r2SCAN+U run on FeLi2O12ScSi4 [C2] finished: maximum longitudinal piezoelectric strain coefficient = 1.1 pC/N, highest longitudinal piezoelectric stress constant = 0.17 C/m², max. clamped-film piezoelectric constant e31,f = 0.13 C/m², piezoelectric d coefficient for hydrostatic loading = 1.1 pC/N, algebraically smallest principal piezoelectric strain constant under a polar-axis field = -0.1 pC/N, largest shear piezoelectric strain constant = 1.67 pC/N
r2SCAN+U run on Li4Al3Cr3Sb2O16 [Cm] finished: maximum longitudinal piezoelectric strain coefficient = 1.4 pC/N, highest longitudinal piezoelectric stress constant = 0.30 C/m², max. clamped-film piezoelectric constant e31,f = 0.35 C/m², piezoelectric d coefficient for hydrostatic loading = 0.7 pC/N, largest shear piezoelectric strain constant = 3.1 pC/N
r2SCAN run on Li2MnSnSe4 [I-4] finished: maximum longitudinal piezoelectric strain coefficient = 3.4 pC/N, highest longitudinal piezoelectric stress constant = 0.13 C/m², max. clamped-film piezoelectric constant e31,f = 0.13 C/m², piezoelectric d coefficient for hydrostatic loading = 0.0 pC/N, largest shear piezoelectric strain constant = 7.27 pC/N
r2SCAN run on magnesium manganese sulfide Mg3MnS4 [P-43m] finished: maximum longitudinal piezoelectric strain coefficient = 5.2 pC/N, highest longitudinal piezoelectric stress constant = 0.32 C/m², max. clamped-film piezoelectric constant e31,f = 0.28 C/m², piezoelectric d coefficient for hydrostatic loading = 0.0 pC/N, largest shear piezoelectric strain constant = 9.0 pC/N
r2SCAN+U run on CCrLi2O7P [P2_1] finished: maximum longitudinal piezoelectric strain coefficient = 2.2 pC/N, highest longitudinal piezoelectric stress constant = 0.11 C/m², max. clamped-film piezoelectric constant e31,f = 0.21 C/m², piezoelectric d coefficient for hydrostatic loading = 0.2 pC/N, algebraically smallest principal piezoelectric strain constant under a polar-axis field = -0.7 pC/N, largest shear piezoelectric strain constant = 5.3 pC/N
r2SCAN+U run on RbNa2CrO4 [I-42m] finished: maximum longitudinal piezoelectric strain coefficient = 9.3 pC/N, highest longitudinal piezoelectric stress constant = 0.35 C/m², max. clamped-film piezoelectric constant e31,f = 0.64 C/m², piezoelectric d coefficient for hydrostatic loading = 0.0 pC/N, largest shear piezoelectric strain constant = 30.8 pC/N
r2SCAN+U run on barium aluminum vanadium fluoride Ba2AlV2F11 [P3_2] finished: maximum longitudinal piezoelectric strain coefficient = 20.5 pC/N, highest longitudinal piezoelectric stress constant = 0.64 C/m², max. clamped-film piezoelectric constant e31,f = 0.56 C/m², piezoelectric d coefficient for hydrostatic loading = 9.1 pC/N, algebraically smallest principal piezoelectric strain constant under a polar-axis field = -5.7 pC/N, largest shear piezoelectric strain constant = 22.8 pC/N